First-principles data

* Pb2Sn2SSe3 (space group R-3m, rhombohedral), V_Sn×, 32-atom host supercell: DFT-HSE06 calculated gap between filled and empty levels 0.135 eV
* Bi3Se4 (space group R-3m): optB88-vdW density of states within about 0.4 eV of the Fermi level 0.386 states/eV per atom
* lithium thioantimonite (Li3SbS3) (space group R-3, rhombohedral), Si_Sb, on 1 of 4 sublattice sites: r²SCAN+D3(BJ) net spin moment of the cell 1 μB, largest spin moment on one atom 0.266 μB
* cubic potassium hexahydridosilicate, F_H, on 1 of 24 sublattice sites: DFT-HSE06 calculated widest gap near the Fermi level 3.313 eV, calculated gap between filled and empty levels 3.313 eV
* La2Ir3NiP4 (space group P-4m2, tetragonal): PBEsol+DMFT largest lasting moment of a d shell in the paramagnet 0.120 μB, largest instantaneous moment of a d shell 0.996 μB
* VZnHgGa (space group Pmmm): PBEsol+DMFT largest lasting moment of a d shell in the paramagnet 1.252 μB, largest instantaneous moment of a d shell 2.349 μB, mass enhancement of the quasiparticles 2.251
* Fe5Co (space group P-3m1, trigonal), Zn_Co, dopant: Zn, 25%: N12 density of states within about 0.4 eV of the Fermi level 1.498 states/eV per atom, spin polarisation near the Fermi level -36.86 %, net spin moment of the cell 53.23 μB, largest spin moment on one atom 2.463 μB
* NbTi2SiC4 (space group P3m1, trigonal): DFT-PBEsol density of states within about 0.4 eV of the Fermi level 0.330 states/eV per atom
* Mn2ZnO6 (11-20) surface (space group P-31m, trigonal), 9.6 Å slab: DFT-r2SCAN largest spin moment on one atom 2.451 μB
* KLaTa2O6 (space group Fm-3m, cubic), Sr_K, on 1 of 4 sublattice sites: DFT-HSE06 density of states within about 0.4 eV of the Fermi level 0.243 states/eV per atom
* WPt3CuAg (space group I4/mmm, tetragonal): DFT-r2SCAN density 17.24 g/cm³, mean distance to the nearest neighbour 2.727 Å, lattice constant a 3.948 Å, lattice constant c 23.26 Å, mean distance from Cu to its 12 nearest neighbours 2.790 Å, mean distance from Ag to its 12 nearest neighbours 2.789 Å
* RhPtCu2 (space group P4/mmm, tetragonal), Ni_Pt, on 1 of 8 sublattice sites: DFT-r2SCAN spin polarisation near the Fermi level -31.99 %, largest spin moment on one atom 0.824 μB
* BaAuZnGa2 (100) surface (space group I-4m2, tetragonal), 4.6 Å slab: PBEsol+D3(BJ) work function 3.36 eV
* Bi3InTe6 (space group Cmc21, orthorhombic): DFT-r2SCAN lattice constant a 12.48 Å, lattice constant b 15.75 Å, lattice constant c 7.432 Å
* CoPt5, thin film exposing the (110) face, around 8 Å thick, {100} surface in the parent cubic setting, substitutional Ir on the outermost Co sites: DFT-HSE06 density of states within about 0.2 eV of the Fermi level 0.537 states/eV per atom, spin polarisation near the Fermi level 0.66 %, largest spin moment on one atom 2.465 μB
* ordered Hf0.75Zr0.25Ru (space group Pmmm, orthorhombic), V_Ru× (next to 8 Hf), 32-atom host supercell: DFT-PBEsol density of states within about 0.4 eV of the Fermi level 0.324 states/eV per atom
* Ba3Ga2Si2 (space group Immm), neutral Ar interstitial, 35-atom cell: DFT-PBEsol density of states within about 0.4 eV of the Fermi level 0.485 states/eV per atom
* ZrIn2Al (space group I4/mmm, tetragonal), Zr_In×, 36-atom host supercell: DFT-r2SCAN mean outward shift of the defect site's first shell of neighbours -0.013 Å, largest shift of a host atom 0.059 Å
* SrCaSb (space group I4/mmm, tetragonal): DFT-HSE06 calculated smallest direct gap 0.772 eV
* Cs2HfBrI5 (space group I4mm, tetragonal), Rb_Cs, on 1 of 8 sublattice sites: DSH calculated widest gap near the Fermi level 4.210 eV, calculated gap between filled and empty levels 4.210 eV
* InAl3As3Sb (space group C2, monoclinic), V_As× (next to 2 Al and 2 In), 48-atom supercell, referenced to the pure elements: rev-vdW-DF2 (remark: doubtful: it includes the strain energy of another functional's geometry) defect formation energy 2.49 eV
* Ti2VPd8 (100) surface (space group C2/m, monoclinic), 13.1 Å slab: DFT-PBEsol density of states within about 0.2 eV of the Fermi level 0.765 states/eV per atom
* YLuNb2O8 (space group P2, monoclinic), V_Nb× (site 2 of 2), 24-atom supercell, referenced to the pure elements: DFT-PBEsol defect formation energy 17.11 eV
* K2Zn2ScInCl12 (space group C2, monoclinic): DFT-PBEsol energy of formation -1.59 eV/atom